{"formula": "lutetium scandium tantalum oxide LuSc₂TaO₇", "sg": "No. 20", "xc": "WC", "remark": "doubtful: it includes the strain energy of another functional's geometry", "energy relative to the composition-weighted average of Lu₃TaO₇ and Sc₃TaO₇ in their C2221 forms [meV per atom]": -31.64}